Simulation summary

GeMoO4 [P-1, #2] by r²SCAN -> enthalpy of formation -1.94 eV/atom
CuHg3AlO5 (copper mercury aluminum oxide) [P21/c, #14] by r2SCAN+rVV10 -> enthalpy of formation -1.15 eV/atom
Zr5Pt3C [P63/mcm] by r²SCAN -> rigidity modulus 56 GPa, elastic modulus (E) 151 GPa
SrCu2RhN3 (strontium copper rhodium nitride) [Pmm2, #25] by r²SCAN -> atomic volume 18.9 Å³/atom
YBi2SbTe6 [Pm] by r2SCAN+rVV10 -> theoretical minimum direct band gap 0.91 eV
Li5Fe4Co2As6 (lithium iron cobalt arsenide) [Cmm2, #35], double counting: fixed, bands: pbesol, kelvin: 600 by PBEsol+DMFT at 600 K with a fixed double counting, paramagnetic -> charge gap of the paramagnetic DMFT solution 0.0 eV, DMFT quasiparticle mass enhancement m*/mb 2.25, DMFT-calculated electronic heat capacity coefficient per f.u. 57.4 mJ/(mol K²), largest screened local moment along one axis from paramagnetic DMFT 0.98 Bohr magnetons, largest DMFT instantaneous local moment m_inst along the spin quantisation axis 2.04 Bohr magnetons
La-Pd compound LaPd3 [P63/mmc, #194] by r²SCAN -> enthalpy of formation -0.78 eV/atom
X1-Sm2SiO5 by r2SCANh (remark: 4f levels left out) -> theoretical energy gap 6.34 eV
Zn2GaMoO5 (zinc gallium molybdenum oxide) [P3m1, #156] by r²SCAN -> atomic volume 11.4 Å³/atom
PtGeF6 [Fm-3m] by HSE06 -> theoretical energy gap 2.94 eV
In2MoO5 [Cc] by r2SCAN+U -> atomic volume 12.6 Å³/atom
Ca3CrO4 (calcium chromium oxide) [Pmmm, #47] by HSE06 -> max. atomic moment 2.65 Bohr magnetons, saturation magnetic polarisation Js 0.00 T, energy of the lowest non-ferromagnetic order relative to the ferromagnetic state -327 meV per magnetic atom
Ta2Co9Si (tantalum cobalt silicide) [P-3m1, #164], (20-21) surface by r²SCAN -> WF 4.89 eV
ScNb3B8 (scandium niobium boride) [P6/mmm, #191] by r²SCAN -> density ρ 6.09 g/cc, decomposition energy (negative if stable) 4 meV atom⁻¹, cohesive energy 6.94 eV/atom, density of states at the Fermi level 0.25 per eV per atom
AgGaTeS [Cc, #9] by r2SCAN+rVV10 -> atomic volume 25.3 Å³/atom
WMoCr2C4 (tungsten molybdenum chromium carbide) [R-3m, #166] by r²SCAN -> density ρ 9.50 g/cc, decomposition energy (negative if stable) 267 meV atom⁻¹, cohesive energy 6.20 eV/atom, density of states at the Fermi level 0.54 per eV per atom
In2AlN2 (indium aluminum nitride) [R-3m, #166] by r²SCAN -> density ρ 5.93 g/cc, decomposition energy (negative if stable) 215 meV atom⁻¹, cohesive energy 4.07 eV/atom, density of states at the Fermi level 0.32 per eV per atom
Ga3Al2N5 (gallium aluminum nitride) [P3m1, #156] by r²SCAN -> density ρ 5.04 g/cc, decomposition energy (negative if stable) 6 meV atom⁻¹, cohesive energy 5.00 eV/atom
Ga3CrTe6 (gallium chromium telluride) [C2/m, #12] by r2SCAN+rVV10 -> enthalpy of formation -0.39 eV/atom
ZrN (zirconium nitride) [P63/mmc, #194], no spin by r²SCAN -> theoretical energy gap 0.00 eV; vs lab value: ZrN (NaCl type, Fm-3m): band gap 0 eV (a metal, no gap)
Lu-Fe-Ga compound Lu2Fe9Ga [P-6m2, #187], (10-10) surface by r²SCAN -> γ_surf 1.83 J/m2
Si3PS [C2/m, #12] by HSE06 -> theoretical energy gap 1.34 eV
Co-Cu compound Co3Cu5 [R-3m, #166], (01-18) surface by r²SCAN -> γ_surf 1.86 J/m2
Mn-Fe-Ga compound MnFeGa2 [R-3m, #166] by r²SCAN -> max. atomic moment 3.33 Bohr magnetons, saturation magnetic polarisation Js 0.00 T, spin polarization ratio at the Fermi energy (absolute value) 0.00 %, energy of the lowest non-ferromagnetic order relative to the ferromagnetic state -15 meV per magnetic atom